Computed values

triclinic Cs2GeP4O13 in P-1
functional: r²SCAN
wavenumber of the most intense infrared band: 908 cm⁻¹
IR intensity of the most intense mode: 1909 km/mol
total infrared intensity: 12842 km/mol
max. polar LO freq.: 1327 cm⁻¹

orthorhombic K2LaCl5 in Pnma
functional: r2SCAN+rVV10 and r2SCAN
wavenumber of the most intense infrared band: 205 cm⁻¹
IR intensity of the most intense mode: 201 km/mol
total infrared intensity: 1219 km/mol
max. polar LO freq.: 260 cm⁻¹

tetragonal CaAgSeF in P4/nmm
functional: r²SCAN
wavenumber of the most intense infrared band: 237 cm⁻¹
IR intensity of the most intense mode: 489 km/mol
total infrared intensity: 1332 km/mol
max. polar LO freq.: 412 cm⁻¹

monoclinic LaBiO2S in P2_1/m
functional: r²SCAN
wavenumber of the most intense infrared band: 249 cm⁻¹
IR intensity of the most intense mode: 1285 km/mol
total infrared intensity: 4933 km/mol
max. polar LO freq.: 540 cm⁻¹

Li4RuH6 in R-3c
functional: r²SCAN
wavenumber of the most intense infrared band: 1462 cm⁻¹
IR intensity of the most intense mode: 3055 km/mol
total infrared intensity: 10615 km/mol
max. polar LO freq.: 1617 cm⁻¹

tetragonal Hf2Ni2InBi in I-42d
functional: r²SCAN
wavenumber of the most intense infrared band: 216 cm⁻¹
IR intensity of the most intense mode: 958 km/mol
total infrared intensity: 1603 km/mol
max. polar LO freq.: 240 cm⁻¹

delafossite CuCrO2
functional: r2SCAN+U and HSE06
wavenumber of the most intense infrared band: 505 cm⁻¹
IR intensity of the most intense mode: 1612 km/mol
total infrared intensity: 2108 km/mol
max. polar LO freq.: 771 cm⁻¹

monoclinic AgMgGaTe3 in Cm
functional: r2SCAN+rVV10 and r2SCAN
wavenumber of the most intense infrared band: 269 cm⁻¹
IR intensity of the most intense mode: 221 km/mol
total infrared intensity: 1051 km/mol
max. polar LO freq.: 284 cm⁻¹

monoclinic BaBi2Mo4O16 in C2/c
functional: r²SCAN
wavenumber of the most intense infrared band: 670 cm⁻¹
IR intensity of the most intense mode: 3898 km/mol
total infrared intensity: 22180 km/mol
max. polar LO freq.: 975 cm⁻¹

monoclinic BaPO3F in P2_1/c
functional: r²SCAN
wavenumber of the most intense infrared band: 1126 cm⁻¹
IR intensity of the most intense mode: 731 km/mol
total infrared intensity: 2862 km/mol
max. polar LO freq.: 1220 cm⁻¹

monoclinic TaVO4 in P2_1/c
functional: r2SCAN+U and HSE06
wavenumber of the most intense infrared band: 523 cm⁻¹
IR intensity of the most intense mode: 1331 km/mol
total infrared intensity: 9109 km/mol
max. polar LO freq.: 817 cm⁻¹

SnGe2F8 in C2/m
functional: r2SCAN+rVV10 and r2SCAN
wavenumber of the most intense infrared band: 501 cm⁻¹
IR intensity of the most intense mode: 686 km/mol
total infrared intensity: 3663 km/mol
max. polar LO freq.: 622 cm⁻¹

orthorhombic AgCoPdO4 in Imma
functional: r2SCAN+U
wavenumber of the most intense infrared band: 534 cm⁻¹
IR intensity of the most intense mode: 834 km/mol
total infrared intensity: 3612 km/mol
max. polar LO freq.: 649 cm⁻¹

monoclinic Ru2AsP3 in Pm
functional: r²SCAN
wavenumber of the most intense infrared band: 283 cm⁻¹
IR intensity of the most intense mode: 1202 km/mol
total infrared intensity: 4927 km/mol
max. polar LO freq.: 485 cm⁻¹

orthorhombic Ta2Pt3S8 in Pbam
functional: r²SCAN
wavenumber of the most intense infrared band: 295 cm⁻¹
IR intensity of the most intense mode: 391 km/mol
total infrared intensity: 1096 km/mol
max. polar LO freq.: 401 cm⁻¹

Tl2Sn2S5 in C2/c
functional: r2SCAN+rVV10 and r2SCAN
wavenumber of the most intense infrared band: 219 cm⁻¹
IR intensity of the most intense mode: 615 km/mol
total infrared intensity: 3602 km/mol
max. polar LO freq.: 350 cm⁻¹